First-principles data

According to r2SCAN+rVV10, a top Si atom (originally bonded to 3 N and 1 F) carrying 1 acac (the surface has 1 F fewer) on β-Si3N4(0001) facet functionalized with F at 6.0/nm² and NH at 6.0/nm² (1.50 nm² cell) has a Bader charge of the Si atom of 3.25 e, a total Bader charge of the ligands of -0.83 e, an outward displacement of the Si atom of 0.01 Å, a length of the Si atom's shortest bond to the surface of 1.69 Å and a number of the Si atom's remaining bonds to the surface of 3.